| compound | space group | case | functional | result |
|---|---|---|---|---|
| cubic Ga₃In₂La₃O₁₂ | Ia-3d | - | DFT (r2SCAN) | ΔEf -2.71 eV/atom |
| cubic Ru₄Sm₃Ge₁₃ | Pm-3n | - | DFT (r2SCAN) | ΔEf -0.43 eV/atom |
| Th3SbN3 | C2/m | - | hybrid DFT (HSE06) | calculated band-gap energy 1.21 eV |
| GaTi36O18 | P-3m1 | - | DFT (r2SCAN) | calculated band-gap energy 0.00 eV |
| rhombohedral TcMo₃V₄ | R-3m | - | DFT (r2SCAN) | B0 246 GPa |
| orthorhombic Pt₈La₂As | Amm2 | - | DFT (r2SCAN) | atomic volume 19.0 A^3/atom |
| orthorhombic Ga₂BeSe₄(0 1 0) surface | Pmn2₁ | - | the study of adsorption in HSE06+D4 (starting from r2SCAN+rVV10's structures) | energy of adsorption of CO from the D4-corrected HSE06 hybrid functional -0.68 eV |
| monoclinic beryllium fluoride (BeF₂) | Cm | (1 0 0) surface | r2SCAN+rVV10 | surface energy per unit area 0.28 J/m2 |